{"formula": "Al₃P₂As", "sg": "P3m1, #156", "case": "arsenic-site tellurium, 1/4 substitution", "xc": "r2SCAN+D3(BJ)-ATM", "remark": "doubtful: it includes the strain energy of another functional's geometry", "substitution energy E_sub [eV]": 1.45}
{"formula": "Cd3Se2Te", "sg": "P3m1", "case": "S substituting for Se (site 1 of 2), 1 in 18", "xc": "r2SCAN+D4", "remark": "doubtful: it includes the strain energy of another functional's geometry", "substitution energy E_sub [eV]": -0.12}